Calculated properties

HSE06 at r2SCAN's lattice run on baddeleyite (ZrO₂), defect pair of a H interstitial and La at the Zr position (Hᵢ–La_Zr), q = -2, point group C1 finished: mean distance from H to 2 Zr neighbours (for the defect's H, 72-site cell, one k-point) = 2.099 Å